Crystal, Symmetry, Functional, Result
rhombohedral Mg4Au2In, "R-3m, no. 166", GGA-PBEsol, bulk modulus B_0 63 GPa
rhombohedral Sr2SeTe, "R-3m, no. 166", LDA, volume 31.7 A^3/atom
IrCu, P4/nmm, GGA-PBEsol, lowest ω_opt(Γ) (< 0 if imaginary) 120.5 cm^-1; ρ_ph(300 K) in the ab plane 14.73 μΩ·cm; c-axis electron-phonon resistivity at 300 K 13.22 μΩ·cm; electron-phonon coupling constant λ 0.292; average distance an electron travels between collisions at 300 K 8.401 nm
hexagonal TaNb2C3, "P-6m2, no. 187", GGA-PBEsol, bulk modulus B_0 295 GPa